DFT results

vdW-DF2 predicts that Sr<sub>2</sub>Pd<sub>2</sub>GeSi [P4mm] (remark: doubtful: it includes the strain energy of another functional's geometry) has a heat of formation of -0.53 eV/atom. PET-OMat-S (machine-learned potential) predicts that Nb4V2Mo3 [P-3m1] has an atomic volume of 16.4 Å³ per atom. PET-OMat-S (machine-learned potential) gives Fe<sub>5</sub>Pt<sub>4</sub>Co [P4/mmm] an elastic modulus C<sub>44</sub> of 103.3 GPa, a Hill-averaged Poisson ratio of 0.322, a longitudinal sound velocity v<sub>l</sub> (polycrystalline) of 4.679 km s⁻¹, a speed of sound (shear waves, polycrystal) of 2.396 km s⁻¹ and a Debye temperature from elastic wave velocities of 335.6 K. r²SCAN+D3(BJ) gives Ge<sub>20</sub>H<sub>46</sub>N<sub>2</sub>O<sub>2</sub>Zn<sub>2</sub> [P-1] a heat of formation of 0.03 eV/atom. GFN1-xTB (tight binding) gives NbW<sub>3</sub>SSe<sub>7</sub> [P3m1] a near-Fermi-level density of states (DOS, window half-width ≈ 0.4 eV) of 0.326 states/eV per atom. r2SCAN meta-GGA gives KAg3S2 [R-3m] a near-Fermi-level density of states (DOS, window half-width ≈ 0.2 eV) of 0.060 states/eV per atom. r2SCAN meta-GGA gives Pd8In [I4/mmm] a near-Fermi-level density of states (DOS, window half-width ≈ 0.2 eV) of 1.099 states/eV per atom. TM predicts that BaPtBiO6 [P-31c] (remark: doubtful: it includes the strain energy of another functional's geometry) has a heat of formation of -1.28 eV/atom. HSE06 hybrid DFT predicts that MnV<sub>5</sub>B<sub>8</sub> [C2] has a net magnetization of 0.21 μB/atom. AM05 gives Pt<sub>2</sub>NiZn [I4/mmm] (spins ferromagnetic) a near-Fermi-level density of states (DOS, window half-width ≈ 0.4 eV) of 0.968 states/eV per atom, an electron spin polarization in an energy window around E<sub>F</sub> of -38.44 % and a maximum local spin moment of 0.663 μB. GFN1-xTB (tight binding) gives Ga<sub>6</sub>PAs<sub>5</sub> [Cm] (-2% biaxial strain in the (010) plane) an energy relative to the unstrained structure of 6.497 meV per atom and an average in-plane normal stress (+ tensile, − compressive) of -2.272 GPa. optB88-vdW gives Sn<sub>2</sub>ZnSb<sub>2</sub> [P3m1] a near-Fermi-level density of states (DOS, window half-width ≈ 0.2 eV) of 0.414 states/eV per atom. DFT (PBEsol) gives Pb<sub>3</sub>MgS<sub>4</sub> [P4/mmm] (+1% biaxial strain in the (001) plane) (remark: doubtful: the gap is so narrow that the bands may be inverted) a conduction-band effective mass of 0.13 m_e. HSE06 hybrid DFT gives Sc<sub>2</sub>LiGa<sub>2</sub> [P4/mbm] a bulk modulus B of 65 GPa. mBEEF predicts that AuCo<sub>2</sub>Sn<sub>2</sub> [Pmma] (remark: doubtful: the cells may be in different spin or electronic states, so their differences needn't come from the stated change) has a net magnetization of 0.24 μB/atom. r2SCAN meta-GGA gives V<sub>3</sub>Mo<sub>2</sub> [R-3m] a heat of formation of -0.12 eV/atom.